DFT results

Compound & Symmetry & Functional & Remark & Result \\
\hline
Au2GeO2 & C2/c & MACE-MPA-0 (machine-learned potential) & - & lowest ω_opt(Γ) (< 0 if imaginary) 34.92 cm⁻¹ \\
Sr3CdF8 (strontium cadmium fluoride) & Pm-3m & PET-MAD-S 1.6 (machine-learned potential) & without LO-TO splitting & maximum zone-center phonon frequency (no LO-TO splitting) 366 cm⁻¹ \\